When Ni₃Ti₅(110) surface [P4/mmm] (t_film = 10.5 Å) is calculated with HISS (remark: doubtful: it includes the strain energy of another functional's geometry), the specific surface energy is 1.98 J/m^2.
When Sn₂Ni₃Zr₂(112̄0) surface [R3m] (t_film = 6.5 Å) is calculated with GGA-PBEsol, the computed electronic band gap is 0.00 eV.
We ran vdW-DF-cx on Al₃CuAg₃ [I4mm] and found that its near-Fermi-level density of states (DOS, window half-width ≈ 0.2 eV) is 0.281 states/eV per atom.
We ran EAM (force field) on PtTa₈(001) surface [Fmmm] (t_film = 13.6 Å) and found that its specific surface energy is 2.05 J/m^2.